First-principles data

- HfSe$_2$ (P6$_3$/mmc), atomically thin sheet, layer count 4: r2SCAN meta-GGA (remark: doubtful: the cell may not be fully relaxed) IP 5.98 eV
- InPd$_2$Sr$_2$ (P$\bar{1}$), Ag on the In site ($\mathrm{Ag_{In}}$), 1 out of 6: r2SCAN meta-GGA substitution energy 1.00 eV
- Bi2Sb2Se3Te3 (Cm), neutral H interstitial, 30-atom cell, from the pure elements: PBE+D3(BJ) formation energy E$_f$ 1.20 eV
- NbVP2 (Imm2), (010) surface, 9.9 Å film: PET-MAD-S 1.6 (machine-learned potential) specific surface energy 2.78 J/m²
- Al$_3$Ga$_2$P$_4$As (Cm): PET-MAD-S 1.6 (machine-learned potential) formation energy from the elements -0.62 eV atom⁻¹
- Hf$_2$SnZrSi$_4$O$_{16}$ (Immm): DFT (PBE) a-axis lattice constant 6.393 Å, lattice parameter b 6.568 Å, c lattice constant 11.89 Å
- PdNa$_2$I$_2$Br$_4$ (I4/mmm): r2SCAN meta-GGA m$_e$* 0.12 m0
- Mo$_2$SiGe (100) (P2$_1$), slab thickness = 14.8 Å: DFT (PBEsol) work function φ 4.42 eV
- Al$_2$GaAs$_3$ (100) (I$\bar{4}$m2), slab thickness = 8.1 Å: DFT (PBE) IP 5.24 eV
- InAl$_2$ScN$_4$ (Cmmm): SevenNet-l3i5 (machine-learned potential) V/N 10.6 Å^3/atom
- Hg (Im-3m), (001) surface, 5.7 Å film: r2SCAN+D3(BJ) electron affinity (EA) 3.90 eV
- YLuCl6 (C2): HSE06@PBE theoretical direct gap E$_g$,dir 6.311 eV
- NiSi2 (Fm-3m), (110) surface, 11.5 Å film: revPBE work function φ 4.41 eV; vs experiment: NiSi2 (Fm-3m): work function 5.03 eV
- In$_6$PNAs$_2$Sb$_2$ (Cm): r2SCAN meta-GGA avg. distance from P to its 4 NNs 2.600 Å, avg. distance from N to its 4 NNs 2.292 Å
- Sn$_2$CuAu (010) (Imm2), slab thickness = 5.2 Å: DFT (PBE) (remark: doubtful: it includes the strain energy of another functional's geometry) specific surface energy 0.84 J/m²
- Ni$_2$Pt$_2$GeSi (11$\bar{2}$0) (P3m1), slab thickness = 7.8 Å: DFT (PBEsol) specific surface energy 1.80 J/m²